DFT results

Crystal  Symmetry  Theory  Result
orthorhombic Ba$_2$SnGeSe$_5$  #36  r2SCAN+rVV10  average Bader charge of Ba 1.45 e; average Bader charge of Sn 1.00 e; average Bader charge of Ge 0.87 e; average Bader charge of Se -0.95 e
hexagonal YZnSi  #194  r²SCAN  Y 4d PDOS at E$_F$ (states/eV/Y atom) 0.86; Zn 3d PDOS at E$_F$ (states/eV/Zn atom) 0.016; Si 3p PDOS at E$_F$ (states/eV/Si atom) 0.12